DFT results

| crystal | functional | remark | helper-mediated fraction of the overall rate on nitride | log₁₀ of the nitride etch rate (ER) in nanometers per minute | log₁₀ of the selectivity S for nitride |
|---|---|---|---|---|---|
| HF with TFA additive at 240 °C, 3000 Pa | B3LYP-D3(BJ) saddle energies with OrbMol vibrations in Eyring rates | the pressure is the additive's, beside 1,000 Pa of HF | 0.96 | -1.59 | 4.32 |